First-principles data

DFT-PBEsol predicts that HfPd$_2$ in I4/mmm, tetragonal has a lowest optical-branch frequency at the BZ center (negative for an imaginary mode) of 136.6 cm⁻¹.
DFT-PBEsol gives InPd$_2$Pt in P4/mmm, tetragonal an enthalpy of formation of -0.42 eV/atom.
DFT (r2SCAN) predicts that CuGe$_2$HfPd in I-4m2, tetragonal has a calculated energy gap of 0.00 eV.
DFT-PBEsol gives ordered MgAs$_{0.5}$P$_{3.5}$ in P1, triclinic (+2% biaxial strain parallel to (001)) an energy relative to the unstrained structure of 5.162 meV per atom and a mean in-plane normal stress in the tension-positive convention of 2.045 GPa.
DFT-PBEsol gives CaZnSi in C2/m (remark: without LO-TO splitting) a top zone-centre optical mode of 357 cm⁻¹.
hybrid DFT (HSE06) predicts that CaI$_6$RbSb in P312, trigonal has a calculated energy gap of 3.23 eV.
DFT (LDA) predicts that AlCu$_2$GaSe$_2$Te$_2$ in C2, monoclinic has a bulk modulus B of 67 GPa.
r2SCAN+D3(BJ) predicts that Ga7AlTe8 in P3m1 (remark: without LO-TO splitting) has a top zone-centre optical mode of 394 cm⁻¹.
r2SCAN+D3(BJ) predicts that SSc$_2$Se$_2$ in R-3m, rhombohedral has a calculated lowest direct bandgap of 2.100 eV.
DFT-PBEsol gives O$_2$RbSc in I-42d, tetragonal (under 3 GPa pressure) a lowest optical-branch frequency at the BZ center (negative for an imaginary mode) of 85.69 cm⁻¹, a mean electronic dielectric constant ε$_∞$ of 3.381, an isotropically averaged refractive index n(λ → ∞) of 1.839 and an extraordinary minus ordinary refractive index of -0.054.
PET-OMat-S (machine-learned potential) gives TaPt2 in Immm a lowest optical-branch frequency at the BZ center (negative for an imaginary mode) of 99.58 cm⁻¹.
DFT-PBEsol gives CoNb$_2$ in Fmmm, orthorhombic (remark: without LO-TO splitting) a top zone-centre optical mode of 219 cm⁻¹.